Within HSE06, KO2F2 [C2/m] is found to have a formation enthalpy of -0.8 eV atom⁻¹. Within BEEF-vdW, Y4O4I3Br [Cm, no. 8] is found to have a formation enthalpy of -2.9 eV atom⁻¹.